Computed values

DFT-LDA gives orthorhombic Sc3P (space group #62) (remark: doubtful: it includes the strain energy of another functional's geometry) a ΔH_f of -0.87 eV atom⁻¹.
DFT (PBEsol) predicts that the V(Si)[0] defect in monoclinic Ge3Si (space group #11) (+2% biaxial strain in the (001) plane ({10-10} of the parent hexagonal lattice), 32-atom supercell, Ge-rich conditions) (remark: doubtful: a label or description may not fit the structure that was computed) has a formation energy of 2.63 eV.
DFT (PBEsol) predicts that the Zn(Al) defect (next to 6 Al, 2 Fe and 4 La) in orthorhombic LaFeAl4 (space group #51) (1 of 16 replaced) has a substitution energy of 0.57 eV.
r2SCAN meta-GGA gives monoclinic Y4Ni2SiGe3 (space group #8) an electronic density of states near the Fermi level (within about 0.4 eV) of 0.602 states/eV per atom.
DFT (PBEsol) predicts that a monoclinic Mg2Nb2O7(010) slab (space group #12) (8.7 Å thick film) has a computed lowest direct band-gap energy E_dir of 3.734 eV.
HSE06 hybrid DFT gives tetragonal BaNiPdP4 (space group #119) (remark: doubtful) an electronic density of states near the Fermi level (within about 0.4 eV) of 0.251 states/eV per atom.
HSE06 hybrid DFT gives the Mo(Zr)[0] defect in monoclinic Zr2Mo3Si4 (space group #14) (pure-element reservoirs, 36-atom supercell) (remark: doubtful: it includes the strain energy of another functional's geometry) a formation energy of 2.64 eV.
HSE06 hybrid DFT predicts that a rhombohedral SrZn2In(11-20) slab (space group #160) (6.6 Å thick film) has a computed energy gap of 0.00 eV.